Within HSE06 on r2SCAN geometries, a Ga atom (bonded to 4 O; 3.87 Å from the defect) at an O vacancy holding two H (charge 0; as two H on metals; the missing O was bonded to 2 In and 2 Zn; nearest metals In at 1.9 Å, In at 2.2 Å, Zn at 2.3 Å, Zn at 2.3 Å and Ga at 3.4 Å) in low-density amorphous structure of InGaZnO4 at 5.24 grams per cubic centimetre (remark: such values missed their lab check; a learned potential made the glass) is found to have a ⁷¹Ga C_Q of 19.0 MHz.